Relaxed structures from a DFT study of the reaction N-Si(SiCl3)(NH2)2* + NH3 → N-Si(NH2)3* + SiHCl3 (co-reactant's ligand exchange; following N-H* + Si2Cl6 → N-Si(SiCl3)Cl2* + HCl and then N-Si(SiCl3)Cl2* + NH3 → N-Si(SiCl3)Cl(NH2)* + HCl and then N-Si(SiCl3)Cl(NH2)* + NH3 → N-Si(SiCl3)(NH2)2* + HCl; the grafted Si is bonded to one NH of the surface; SiCl3 = trichlorosilyl) on β-Si3N4(0001) with 6.0 NH2 and 6.0 NH per nm²

They can include metastable forms, forms that only their symmetry keeps from distorting, and reference structures, such as a clean host or a free molecule. Many lattices were held, and may come from another functional. Learned potentials proposed many of the starting structures, and made any amorphous part.

A slab (3 Cl, 48 H, 71 N and 47 Si atoms), relaxed in r2SCAN+rVV10 with the first 60 atoms held:
169
Lattice="13.1581 0 0 -6.5791 11.3953 0 0 0 27.5" pbc="T T F"
H 10.907 0.976 6
H 6.859 1.361 6
H 1.971 1.461 6
H 4.328 4.775 6
H 0.28 5.159 6
H 8.55 5.26 6
H -2.251 8.573 6
H 6.859 8.958 6
H 1.971 9.058 6
H 4.546 1.866 6.36
H -0.657 2.727 6.36
H 9.268 3.005 6.359
H -2.033 5.664 6.36
H 5.922 6.525 6.36
H 2.69 6.803 6.359
H 4.546 9.463 6.36
H -0.657 10.323 6.36
H -3.89 10.602 6.359
N 8.772 0 7.197
Si 10.487 0.212 7.197
Si 7.731 1.378 7.197
Si 1.52 2.207 7.197
N -0.203 2.392 7.197
N 4.609 2.426 7.197
N 8.752 2.779 7.197
N 2.193 3.798 7.197
Si 3.908 4.011 7.197
Si 1.152 5.177 7.197
Si 8.099 6.006 7.197
N -1.97 6.225 7.197
N 6.376 6.19 7.197
N 2.173 6.577 7.197
N -4.386 7.597 7.197
Si -2.672 7.809 7.197
Si 7.731 8.975 7.197
Si 1.52 9.804 7.197
N -0.203 9.989 7.197
N 4.609 10.023 7.197
N -4.406 10.375 7.197
N 4.386 0 8.649
N 10.985 1.02 8.649
N 1.97 1.372 8.649
N 6.782 1.406 8.649
Si 5.059 1.591 8.649
Si -1.152 2.42 8.649
Si 9.251 3.586 8.649
N -2.193 3.798 8.649
N 4.406 4.818 8.649
N 0.203 5.205 8.649
N 8.549 5.171 8.649
Si -1.52 5.39 8.649
Si 5.427 6.218 8.649
Si 2.672 7.384 8.649
N 4.386 7.597 8.649
N -2.173 8.617 8.649
N 1.97 8.969 8.649
N 6.782 9.003 8.649
Si 5.059 9.188 8.649
Si -1.152 10.017 8.649
Si -3.908 11.183 8.649
Si 10.493 0.2 10.105
Si 7.738 1.387 10.101
Si 1.503 2.207 10.103
N -0.223 2.389 10.098
N 4.617 2.413 10.093
N 8.762 2.789 10.093
N 2.191 3.798 10.13
Si 3.913 3.997 10.099
Si 1.159 5.189 10.102
Si 8.087 6.011 10.098
N -1.961 6.212 10.095
N 6.362 6.19 10.092
N 2.182 6.592 10.095
N -4.385 7.6 10.128
Si -2.664 7.798 10.101
Si 7.739 8.989 10.102
Si 1.504 9.802 10.105
N -0.219 9.989 10.093
N 4.618 10.009 10.096
N -4.401 10.392 10.095
N 2.194 11.391 10.134
Si 9.248 3.607 11.544
N 4.41 4.8 11.55
N 8.54 5.182 11.549
Si -1.171 10.013 11.548
N 4.38 0.005 11.64
N 10.986 0.997 11.565
N 1.945 1.377 11.559
N 6.798 1.419 11.552
Si 5.079 1.589 11.554
Si -1.166 2.403 11.563
N 0.218 5.225 11.558
Si -1.502 5.387 11.556
Si 5.418 6.202 11.552
Si 2.671 7.4 11.555
N 4.389 7.595 11.646
N -2.167 8.601 11.554
N 1.94 8.968 11.568
N 6.799 9.015 11.558
Si 5.08 9.181 11.554
Si -3.916 11.202 11.557
N -2.192 3.798 11.651
N -0.161 2.428 12.948
N 4.568 2.453 12.934
N 8.735 2.735 12.92
N 6.428 6.216 12.93
N -2.017 6.253 12.935
N 2.201 6.515 12.948
N -0.171 10.043 12.928
N 4.563 10.047 12.932
N -4.406 10.325 12.94
Si 10.467 0.215 13.032
Si 7.712 1.37 13.028
Si 1.538 2.21 13.023
Si 3.902 4.02 13.013
Si 1.147 5.16 13.02
Si 8.121 6.011 13.011
Si -2.678 7.827 13.018
Si 7.725 8.962 13.025
Si 1.515 9.819 13.024
N 8.763 0.004 13.187
N 2.196 3.8 13.175
N -4.381 7.598 13.182
H 4.171 1.821 13.629
H -0.475 3.143 13.609
H -2.413 5.618 13.628
H 3.007 6.377 13.566
H 6.089 6.897 13.611
H -3.656 10.295 13.631
H -0.523 10.718 13.607
H 9.39 2.869 13.681
H 4.265 9.416 13.672
H 1.903 7.911 14.235
N 6.747 1.325 14.437
N 2.1 1.382 14.43
N 4.34 4.943 14.399
N 0.144 5.095 14.423
N 8.66 5.171 14.431
N -2.215 8.72 14.427
N 1.938 8.917 14.437
N 6.73 8.873 14.43
N 10.99 0.92 14.523
H 11.907 1.353 14.505
H -1.218 8.867 14.533
H 1.767 0.439 14.578
H 6.08 2.052 14.641
H 8.213 4.285 14.628
H 5.313 5.166 14.55
H -0.509 5.855 14.559
H 6.071 9.61 14.636
H 10.338 1.493 15.04
H 7.127 0.848 15.247
H 2.044 1.929 15.28
H 3.856 4.728 15.258
H 0.649 4.905 15.281
H 8.661 5.753 15.26
H -2.614 8.359 15.285
H 7.198 8.56 15.27
H 4.127 10.717 15.91
Si 2.176 9.383 16.046
N 3.744 9.921 16.429
H 0.001 10.306 16.352
N 0.974 10.545 16.504
Cl 2.595 5.74 17.332
Cl -0.345 7.21 17.375
H 4.064 9.911 17.387
H 1.077 10.978 17.413
Si 1.687 7.591 17.489
Cl 2.057 8.224 19.421

A slab (50 H, 72 N and 46 Si atoms), relaxed in r2SCAN+rVV10 with the first 60 atoms held:
168
Lattice="13.1581 0 0 -6.5791 11.3953 0 0 0 27.5" pbc="T T F"
H 10.907 0.976 6
H 6.859 1.361 6
H 1.971 1.461 6
H 4.328 4.775 6
H 0.28 5.159 6
H 8.55 5.26 6
H -2.251 8.573 6
H 6.859 8.958 6
H 1.971 9.058 6
H 4.546 1.866 6.36
H -0.657 2.727 6.36
H 9.268 3.005 6.359
H -2.033 5.664 6.36
H 5.922 6.525 6.36
H 2.69 6.803 6.359
H 4.546 9.463 6.36
H -0.657 10.323 6.36
H -3.89 10.602 6.359
N 8.772 0 7.197
Si 10.487 0.212 7.197
Si 7.731 1.378 7.197
Si 1.52 2.207 7.197
N -0.203 2.392 7.197
N 4.609 2.426 7.197
N 8.752 2.779 7.197
N 2.193 3.798 7.197
Si 3.908 4.011 7.197
Si 1.152 5.177 7.197
Si 8.099 6.006 7.197
N -1.97 6.225 7.197
N 6.376 6.19 7.197
N 2.173 6.577 7.197
N -4.386 7.597 7.197
Si -2.672 7.809 7.197
Si 7.731 8.975 7.197
Si 1.52 9.804 7.197
N -0.203 9.989 7.197
N 4.609 10.023 7.197
N -4.406 10.375 7.197
N 4.386 0 8.649
N 10.985 1.02 8.649
N 1.97 1.372 8.649
N 6.782 1.406 8.649
Si 5.059 1.591 8.649
Si -1.152 2.42 8.649
Si 9.251 3.586 8.649
N -2.193 3.798 8.649
N 4.406 4.818 8.649
N 0.203 5.205 8.649
N 8.549 5.171 8.649
Si -1.52 5.39 8.649
Si 5.427 6.218 8.649
Si 2.672 7.384 8.649
N 4.386 7.597 8.649
N -2.173 8.617 8.649
N 1.97 8.969 8.649
N 6.782 9.003 8.649
Si 5.059 9.188 8.649
Si -1.152 10.017 8.649
Si -3.908 11.183 8.649
Si 10.492 0.2 10.103
Si 7.739 1.388 10.1
Si 1.505 2.208 10.102
N -0.22 2.39 10.096
N 4.616 2.414 10.093
N 8.761 2.79 10.092
N 2.193 3.798 10.131
Si 3.914 3.998 10.101
Si 1.16 5.189 10.101
Si 8.086 6.007 10.101
N -1.961 6.211 10.095
N 6.361 6.19 10.095
N 2.182 6.591 10.094
N -4.385 7.597 10.132
Si -2.663 7.797 10.102
Si 7.739 8.987 10.1
Si 1.505 9.802 10.106
N -0.219 9.99 10.092
N 4.618 10.009 10.096
N -4.401 10.39 10.093
N 2.193 11.392 10.13
N 4.382 0.005 11.638
N 10.99 0.998 11.559
N 1.948 1.376 11.556
N 6.794 1.422 11.552
Si 5.077 1.59 11.554
Si -1.163 2.403 11.56
Si 9.247 3.6 11.553
N -2.192 3.795 11.648
N 4.413 4.799 11.556
N 0.216 5.218 11.556
N 8.535 5.175 11.553
Si -1.504 5.382 11.555
Si 5.417 6.205 11.556
Si 2.668 7.402 11.554
N -2.164 8.601 11.555
N 1.94 8.969 11.566
N 6.797 9.014 11.556
Si 5.077 9.184 11.556
Si -1.167 10.013 11.55
Si -3.912 11.201 11.553
N 4.387 7.597 11.65
N -0.16 2.412 12.945
N 4.573 2.452 12.94
N 8.752 2.726 12.932
N -2.015 6.247 12.938
N 6.428 6.222 12.934
N 2.195 6.503 12.935
N -0.169 10.044 12.929
N 4.571 10.055 12.938
N -4.396 10.32 12.935
Si 10.47 0.227 13.024
Si 7.721 1.363 13.015
Si 1.537 2.204 13.022
Si 3.902 4.019 13.02
Si 1.147 5.151 13.015
Si 8.122 6.006 13.016
Si -2.673 7.823 13.017
Si 7.735 8.957 13.011
Si 1.52 9.815 13.033
N 8.77 -0.001 13.165
N 2.196 3.792 13.182
N -4.378 7.595 13.182
H 4.168 1.819 13.63
H 9.511 2.68 13.613
H -0.498 3.092 13.627
H -2.444 5.615 13.615
H 2.982 6.404 13.583
H 6.084 6.89 13.624
H -3.633 10.271 13.613
H -0.512 10.72 13.613
H 4.226 9.423 13.657
H 1.823 7.91 14.215
N 10.878 1.109 14.445
N 6.747 1.297 14.44
N 2.105 1.371 14.424
N 4.336 4.938 14.413
N 0.145 5.092 14.423
N 8.681 5.171 14.423
N -2.222 8.722 14.424
N 1.931 8.905 14.428
N 6.739 8.909 14.431
H 8.369 4.218 14.548
H -0.533 5.834 14.538
H -1.237 8.926 14.536
H 6.11 9.697 14.535
H 1.802 0.415 14.554
H 6.107 2.063 14.6
H 5.312 5.143 14.575
H 11.829 1.371 14.654
H 10.299 0.951 15.259
H 7.301 1.083 15.263
H 2.051 1.901 15.284
H 3.841 4.727 15.268
H 0.651 4.907 15.28
H 8.605 5.703 15.28
H -2.629 8.376 15.284
H 7.279 8.772 15.278
Si 2.443 9.185 16.031
H 4.485 10.37 16.12
H 4.754 8.739 16.177
N 4.097 9.477 16.395
H 0.686 10.714 16.384
H 1.251 7.218 16.644
N 1.678 10.641 16.572
N 2.133 7.678 16.812
H 1.859 10.922 17.527
H 2.418 7.56 17.773

A slab (50 H, 72 N and 46 Si atoms), relaxed in r2SCAN+rVV10 with the first 60 atoms held:
168
Lattice="13.1581 0 0 -6.5791 11.3953 0 0 0 27.5" pbc="T T F"
H 10.907 0.976 6
H 6.859 1.361 6
H 1.971 1.461 6
H 4.328 4.775 6
H 0.28 5.159 6
H 8.55 5.26 6
H -2.251 8.573 6
H 6.859 8.958 6
H 1.971 9.058 6
H 4.546 1.866 6.36
H -0.657 2.727 6.36
H 9.268 3.005 6.359
H -2.033 5.664 6.36
H 5.922 6.525 6.36
H 2.69 6.803 6.359
H 4.546 9.463 6.36
H -0.657 10.323 6.36
H -3.89 10.602 6.359
N 8.772 0 7.197
Si 10.487 0.212 7.197
Si 7.731 1.378 7.197
Si 1.52 2.207 7.197
N -0.203 2.392 7.197
N 4.609 2.426 7.197
N 8.752 2.779 7.197
N 2.193 3.798 7.197
Si 3.908 4.011 7.197
Si 1.152 5.177 7.197
Si 8.099 6.006 7.197
N -1.97 6.225 7.197
N 6.376 6.19 7.197
N 2.173 6.577 7.197
N -4.386 7.597 7.197
Si -2.672 7.809 7.197
Si 7.731 8.975 7.197
Si 1.52 9.804 7.197
N -0.203 9.989 7.197
N 4.609 10.023 7.197
N -4.406 10.375 7.197
N 4.386 0 8.649
N 10.985 1.02 8.649
N 1.97 1.372 8.649
N 6.782 1.406 8.649
Si 5.059 1.591 8.649
Si -1.152 2.42 8.649
Si 9.251 3.586 8.649
N -2.193 3.798 8.649
N 4.406 4.818 8.649
N 0.203 5.205 8.649
N 8.549 5.171 8.649
Si -1.52 5.39 8.649
Si 5.427 6.218 8.649
Si 2.672 7.384 8.649
N 4.386 7.597 8.649
N -2.173 8.617 8.649
N 1.97 8.969 8.649
N 6.782 9.003 8.649
Si 5.059 9.188 8.649
Si -1.152 10.017 8.649
Si -3.908 11.183 8.649
Si 10.493 0.201 10.104
Si 7.74 1.389 10.102
Si 1.504 2.209 10.101
N -0.221 2.391 10.095
N 4.621 2.415 10.094
N 8.76 2.792 10.095
N 2.194 3.799 10.132
Si 3.915 3.998 10.102
Si 1.159 5.189 10.102
Si 8.085 6.004 10.104
N -1.963 6.211 10.094
N 6.36 6.19 10.096
N 2.18 6.591 10.093
N -4.386 7.594 10.134
Si -2.664 7.797 10.101
Si 7.739 8.985 10.1
Si 1.506 9.803 10.107
N -0.218 9.988 10.089
N 4.619 10.01 10.096
N -4.401 10.388 10.091
N 2.194 11.394 10.133
Si -1.166 10.011 11.545
Si -3.908 11.204 11.545
N 4.385 0.005 11.628
N 10.993 0.996 11.561
N 1.947 1.375 11.554
N 6.801 1.421 11.559
Si 5.082 1.586 11.552
Si -1.165 2.406 11.558
Si 9.244 3.597 11.561
N 10.963 3.797 11.646
N 4.417 4.797 11.559
N 0.213 5.215 11.555
N 8.524 5.171 11.562
Si -1.506 5.382 11.554
Si 5.415 6.206 11.556
Si 2.666 7.404 11.553
N 4.386 7.596 11.646
N -2.167 8.6 11.554
N 1.944 8.973 11.567
N 6.798 9.016 11.557
Si 5.076 9.181 11.552
N -0.156 2.434 12.936
N 4.561 2.442 12.935
N 8.765 2.71 12.941
N -2.025 6.248 12.934
N 6.419 6.226 12.941
N 2.193 6.493 12.917
N -0.168 10.044 12.919
N 4.565 10.042 12.935
N -4.384 10.324 12.927
Si 10.482 0.223 13.031
Si 7.73 1.35 13.024
Si 1.536 2.204 13.018
Si 3.899 4.014 13.014
Si 1.146 5.147 13.014
Si 8.115 6.01 13.023
Si -2.679 7.825 13.017
Si 7.739 8.971 13.009
Si 1.518 9.807 13.044
N 2.197 3.79 13.181
N -4.387 7.6 13.188
N 2.199 11.381 13.198
H 4.135 1.807 13.612
H 9.523 2.655 13.624
H -0.488 3.116 13.621
H -2.449 5.616 13.615
H 2.926 6.485 13.625
H 6.058 6.874 13.639
H -3.622 10.275 13.605
H -0.517 10.701 13.616
H 4.273 9.402 13.667
H 1.428 7.932 14.213
N 10.939 1.11 14.437
N 6.719 1.293 14.425
N 2.096 1.369 14.424
N 4.369 4.879 14.448
N 0.148 5.109 14.424
N 8.673 5.173 14.425
N -2.229 8.725 14.422
N 1.803 8.858 14.444
H 1.797 0.41 14.541
H 11.916 1.368 14.491
H 6.047 2.04 14.54
H 8.392 4.209 14.542
H -0.54 5.849 14.488
H -1.248 8.941 14.547
N 6.763 8.991 14.451
H 5.369 5.007 14.556
H 6.218 9.841 14.561
H 10.652 0.603 15.272
H 7.213 1.101 15.287
H 1.991 1.896 15.282
H 3.977 4.455 15.283
H 0.684 5.058 15.283
H 8.608 5.692 15.291
H -2.65 8.392 15.28
H 7.328 8.838 15.279
H 5.039 8.253 15.437
H 4.179 6.855 15.579
N 4.213 7.833 15.853
Si 2.716 8.659 15.877
N 3.105 10.256 16.417
H 2.349 10.928 16.393
N 1.733 7.604 16.824
H 0.743 7.786 16.893
H 3.602 10.335 17.294
H 2.094 7.257 17.7

A slab (50 H, 72 N and 46 Si atoms), relaxed in r2SCAN+rVV10 with the first 60 atoms held:
168
Lattice="13.1581 0 0 -6.5791 11.3953 0 0 0 27.5" pbc="T T F"
H 10.907 0.976 6
H 6.859 1.361 6
H 1.971 1.461 6
H 4.328 4.775 6
H 0.28 5.159 6
H 8.55 5.26 6
H -2.251 8.573 6
H 6.859 8.958 6
H 1.971 9.058 6
H 4.546 1.866 6.36
H -0.657 2.727 6.36
H 9.268 3.005 6.359
H -2.033 5.664 6.36
H 5.922 6.525 6.36
H 2.69 6.803 6.359
H 4.546 9.463 6.36
H -0.657 10.323 6.36
H -3.89 10.602 6.359
N 8.772 0 7.197
Si 10.487 0.212 7.197
Si 7.731 1.378 7.197
Si 1.52 2.207 7.197
N -0.203 2.392 7.197
N 4.609 2.426 7.197
N 8.752 2.779 7.197
N 2.193 3.798 7.197
Si 3.908 4.011 7.197
Si 1.152 5.177 7.197
Si 8.099 6.006 7.197
N -1.97 6.225 7.197
N 6.376 6.19 7.197
N 2.173 6.577 7.197
N -4.386 7.597 7.197
Si -2.672 7.809 7.197
Si 7.731 8.975 7.197
Si 1.52 9.804 7.197
N -0.203 9.989 7.197
N 4.609 10.023 7.197
N -4.406 10.375 7.197
N 4.386 0 8.649
N 10.985 1.02 8.649
N 1.97 1.372 8.649
N 6.782 1.406 8.649
Si 5.059 1.591 8.649
Si -1.152 2.42 8.649
Si 9.251 3.586 8.649
N -2.193 3.798 8.649
N 4.406 4.818 8.649
N 0.203 5.205 8.649
N 8.549 5.171 8.649
Si -1.52 5.39 8.649
Si 5.427 6.218 8.649
Si 2.672 7.384 8.649
N 4.386 7.597 8.649
N -2.173 8.617 8.649
N 1.97 8.969 8.649
N 6.782 9.003 8.649
Si 5.059 9.188 8.649
Si -1.152 10.017 8.649
Si -3.908 11.183 8.649
N 8.772 -0.001 10.132
Si 10.493 0.201 10.103
Si 7.738 1.39 10.102
Si 1.505 2.208 10.101
N -0.219 2.392 10.095
N 4.616 2.413 10.094
N 8.76 2.792 10.095
N 2.194 3.798 10.133
Si 3.915 3.998 10.101
Si 1.159 5.188 10.101
Si 8.086 6.006 10.102
N -1.961 6.213 10.095
N 6.361 6.189 10.094
N 2.183 6.589 10.093
N -4.386 7.597 10.132
Si -2.665 7.798 10.103
Si 7.738 8.987 10.101
Si 1.506 9.803 10.103
N -0.219 9.989 10.093
N 4.617 10.009 10.095
N -4.401 10.39 10.094
N 4.383 0.001 11.642
N 10.994 1 11.557
N 1.949 1.375 11.556
N 6.792 1.424 11.557
Si 5.073 1.585 11.554
Si -1.163 2.408 11.557
Si 9.25 3.602 11.555
N -2.19 3.801 11.646
N 4.417 4.797 11.557
N 0.218 5.221 11.556
N 8.533 5.175 11.556
Si -1.503 5.388 11.557
Si 5.42 6.205 11.556
Si 2.671 7.399 11.551
N 4.389 7.595 11.647
N -2.168 8.601 11.556
N 1.948 8.968 11.558
N 6.794 9.019 11.556
Si 5.074 9.184 11.556
Si -1.165 10.007 11.552
Si -3.914 11.198 11.554
N -0.159 2.422 12.939
N 4.56 2.442 12.942
N 8.766 2.723 12.935
N 6.427 6.224 12.938
N -2.01 6.255 12.939
N 2.2 6.504 12.933
N -0.16 10.03 12.927
N 4.553 10.045 12.94
N -4.402 10.323 12.938
Si 10.475 0.231 13.024
Si 7.729 1.366 13.013
Si 1.534 2.206 13.019
Si 3.9 4.017 13.016
Si 1.148 5.155 13.015
Si 8.123 6.01 13.018
Si -2.671 7.829 13.026
Si 7.729 8.959 13.014
Si 1.533 9.813 13.021
N 8.77 0.002 13.167
N 2.196 3.793 13.182
N -4.381 7.6 13.182
H 4.121 1.809 13.613
H 9.531 2.657 13.611
H -0.501 3.096 13.626
H -2.428 5.623 13.624
H 2.984 6.407 13.583
H 6.09 6.908 13.617
H 4.129 9.409 13.616
H -3.634 10.265 13.61
H -0.53 10.661 13.634
H 1.852 7.928 14.232
N 10.895 1.125 14.436
N 2.1 1.372 14.424
N 4.343 4.925 14.42
N 0.15 5.101 14.425
N 8.686 5.173 14.42
N -2.254 8.728 14.437
N 2.009 8.923 14.416
N 6.719 8.904 14.422
H 1.796 0.415 14.544
N 6.752 1.343 14.453
H 6.058 2.083 14.492
H 8.397 4.212 14.538
H 5.324 5.141 14.539
H -0.512 5.857 14.547
H 6.068 9.674 14.519
H 11.873 1.341 14.571
H -1.29 8.938 14.667
H 10.478 0.713 15.268
H 7.344 1.38 15.278
H 2.015 1.901 15.282
H 3.928 4.591 15.281
H 0.66 4.915 15.279
H 8.622 5.695 15.284
H -2.762 8.457 15.268
H 7.23 8.744 15.281
H 0.016 10.88 15.767
Si 1.797 9.306 16.073
H 4.071 9.931 16.231
N 0.298 10.093 16.341
N 3.164 10.267 16.531
H 0.933 7.274 16.969
N 1.708 7.913 17.082
H 2.556 7.404 17.285
H -0.044 10.193 17.286
H 3.221 10.571 17.495

A slab (50 H, 72 N and 46 Si atoms), relaxed in r2SCAN+rVV10 with the first 60 atoms held:
168
Lattice="13.1581 0 0 -6.5791 11.3953 0 0 0 27.5" pbc="T T F"
H 10.907 0.976 6
H 6.859 1.361 6
H 1.971 1.461 6
H 4.328 4.775 6
H 0.28 5.159 6
H 8.55 5.26 6
H -2.251 8.573 6
H 6.859 8.958 6
H 1.971 9.058 6
H 4.546 1.866 6.36
H -0.657 2.727 6.36
H 9.268 3.005 6.359
H -2.033 5.664 6.36
H 5.922 6.525 6.36
H 2.69 6.803 6.359
H 4.546 9.463 6.36
H -0.657 10.323 6.36
H -3.89 10.602 6.359
N 8.772 0 7.197
Si 10.487 0.212 7.197
Si 7.731 1.378 7.197
Si 1.52 2.207 7.197
N -0.203 2.392 7.197
N 4.609 2.426 7.197
N 8.752 2.779 7.197
N 2.193 3.798 7.197
Si 3.908 4.011 7.197
Si 1.152 5.177 7.197
Si 8.099 6.006 7.197
N -1.97 6.225 7.197
N 6.376 6.19 7.197
N 2.173 6.577 7.197
N -4.386 7.597 7.197
Si -2.672 7.809 7.197
Si 7.731 8.975 7.197
Si 1.52 9.804 7.197
N -0.203 9.989 7.197
N 4.609 10.023 7.197
N -4.406 10.375 7.197
N 4.386 0 8.649
N 10.985 1.02 8.649
N 1.97 1.372 8.649
N 6.782 1.406 8.649
Si 5.059 1.591 8.649
Si -1.152 2.42 8.649
Si 9.251 3.586 8.649
N -2.193 3.798 8.649
N 4.406 4.818 8.649
N 0.203 5.205 8.649
N 8.549 5.171 8.649
Si -1.52 5.39 8.649
Si 5.427 6.218 8.649
Si 2.672 7.384 8.649
N 4.386 7.597 8.649
N -2.173 8.617 8.649
N 1.97 8.969 8.649
N 6.782 9.003 8.649
Si 5.059 9.188 8.649
Si -1.152 10.017 8.649
Si -3.908 11.183 8.649
Si 10.492 0.201 10.103
Si 7.738 1.384 10.102
Si 1.504 2.208 10.102
N -0.221 2.393 10.097
N 4.616 2.412 10.096
N 8.76 2.79 10.095
N 2.192 3.798 10.132
Si 3.914 3.997 10.101
Si 1.159 5.189 10.101
Si 8.087 6.011 10.098
N -1.962 6.212 10.095
N 6.362 6.189 10.093
N 2.183 6.589 10.092
N -4.385 7.6 10.129
Si -2.664 7.799 10.102
Si 7.739 8.989 10.101
Si 1.506 9.802 10.105
N -0.219 9.988 10.094
N 4.619 10.01 10.095
N -4.4 10.391 10.095
N 2.194 11.392 10.124
Si 9.244 3.607 11.547
N 4.383 0.003 11.645
N 10.989 1.001 11.558
N 1.95 1.376 11.557
N 6.796 1.415 11.553
Si 5.08 1.588 11.558
Si -1.165 2.405 11.56
N 4.414 4.798 11.555
N 0.216 5.22 11.557
N 8.54 5.185 11.551
Si -1.504 5.386 11.555
Si 5.418 6.204 11.553
Si 2.672 7.401 11.55
N 4.39 7.596 11.645
N -2.168 8.602 11.555
N 1.947 8.968 11.562
N 6.797 9.014 11.556
Si 5.078 9.183 11.554
Si -1.164 10.01 11.555
Si -3.913 11.2 11.556
N 10.963 3.799 11.654
N -0.156 2.428 12.942
N 4.583 2.454 12.946
N 8.716 2.744 12.925
N 6.423 6.215 12.935
N -2.017 6.254 12.936
N 2.205 6.503 12.931
N -0.163 10.028 12.932
N 4.571 10.05 12.934
N -4.405 10.323 12.939
Si 10.47 0.217 13.024
Si 7.714 1.359 13.025
Si 1.54 2.208 13.021
Si 3.905 4.019 13.018
Si 1.151 5.156 13.015
Si 8.118 6.012 13.012
Si -2.678 7.829 13.019
Si 7.723 8.961 13.02
Si 1.53 9.815 13.027
N 8.77 0.006 13.143
N 2.2 3.795 13.179
N -4.383 7.599 13.183
H 4.182 1.821 13.639
H -0.483 3.117 13.622
H -2.411 5.619 13.629
H 2.993 6.395 13.575
H 6.086 6.896 13.617
H 4.195 9.423 13.644
H -3.647 10.281 13.621
H -0.515 10.685 13.628
H 9.348 2.909 13.699
H 1.899 7.927 14.198
N 2.099 1.376 14.428
N 4.334 4.939 14.421
N 0.15 5.11 14.426
N 8.652 5.175 14.439
N -2.239 8.721 14.431
N 2.001 8.923 14.416
N 6.723 8.888 14.431
N 10.99 0.916 14.517
H 11.951 1.241 14.514
N 6.78 1.266 14.464
H -0.498 5.882 14.523
H 1.783 0.424 14.559
H 8.182 4.303 14.647
H 5.316 5.133 14.565
H -1.257 8.892 14.605
H 6.08 9.655 14.586
H 6.124 1.993 14.705
H 10.407 1.621 14.949
H 7.273 0.869 15.26
H 2.018 1.911 15.283
H 3.883 4.635 15.275
H 0.686 4.996 15.279
H 8.655 5.77 15.258
H -2.71 8.416 15.274
H 7.231 8.668 15.278
H 3.107 11.162 15.902
Si 1.8 9.195 16.097
H 3.465 7.522 16.376
N 2.287 10.817 16.395
H -0.394 9.903 16.732
N 2.596 7.831 16.79
N 0.251 9.135 16.842
H -0.235 8.255 16.927
H 2.307 11.118 17.36
H 2.619 7.72 17.793
